Simulation summary

hybrid DFT (HSE06) run on CdIn2GeSb2As2 (Fmm2) finished: formation energy = -0.16 eV per atom